Formula, Space group, observed, Functional, Remark, Result
Bi2CdAu2Cs2, I4/mmm, -, r2SCAN meta-GGA, -, volume 41.3 Å³ per atom
Rb3K11(Se3)(PO4)4, P1, -, r2SCAN meta-GGA, -, formation energy -2.18 eV per atom
Bi3Y2Ca3, P63/mcm, -, r2SCAN+rVV10, -, formation energy -0.91 eV per atom
FeMn3B16, P2/m, -, r2SCAN meta-GGA, -, magnetic moment 0.03 μB per atom
Ag3Sb, I4/mmm, "Ag3Sb (phase not stated): formation enthalpy -23 kJ/mol, or -0.0596 eV/atom (298 K)", r2SCAN+rVV10, -, formation energy 0.06 eV per atom
InCr2Mo5O12, R3, -, r2SCAN+U, -, density 6.42 g/cm³
Au4Cu2O3, Pm, -, r2SCAN meta-GGA, the magnetic order is undecided, magnetic moment 0.20 μB per atom
BiVTa2, P4/mmm, -, r2SCAN+rVV10, -, largest atomic moment 1.66 μB; magnetisation 0.00 T; size of the spin polarisation at Fermi level 0.00 %; lead of parallel spins over the best other order -48 meV per magnetic atom
chalcopyrite LiInTe2, I-42d, -, HSE06 hybrid DFT, -, formation energy -0.77 eV per atom
VO, P42/mmc, -, r2SCAN+U, -, shear modulus 60 GPa; Young's modulus 159 GPa
CaNb6Ga, Cmcm, -, r2SCAN meta-GGA, -, density 6.95 g/cm³; energy above competing phases 49 meV/atom; cohesive energy 5.54 eV/atom; states at Fermi level 1.14 per eV per atom
Ba2GeS4, Pnma, -, G0W0 with the Bethe-Salpeter equation (from r2SCAN), -, theoretical optical gap by G0W0 and the Bethe-Salpeter equation 3.74 eV; energy of the lowest direct exciton by G0W0 and the Bethe-Salpeter equation 3.74 eV; theoretical binding energy of the exciton that the optical gap counts 0.32 eV